1. Pb₃HgSe₄ (R3̄m, No. 166): DFT (r2SCAN) mean electron mass 0.21 electron masses
2. GeSiO₄ (C2, No. 5), +4.5% uniaxial strain along [001]: GLLB-SC mean electron mass 0.71 electron masses
3. CaPbZr2O6 (Pmm2): DFT (PBE) (remark: doubtful) mean electron mass 0.91 electron masses
4. Mg₃CdZn₂O₆ (P3m1, No. 156): DFT (LDA) mean electron mass 0.24 electron masses
5. Ba₈Sb₄OH₂ (I4/mmm, No. 139), -1.2% biaxial strain in the (001) plane: DFT (PBEsol) mean electron mass 0.15 electron masses
6. lead(II) titanate (Pm3̄m, No. 221), at 5 GPa: rev-vdW-DF2 (remark: doubtful) mean electron mass 0.65 electron masses
7. BNT (I4̄2m, No. 121): DFT (r2SCAN) (remark: doubtful) mean electron mass 0.96 electron masses
8. CsSnI2Br perovskite (P4/mmm): SCAN mean electron mass 0.07 electron masses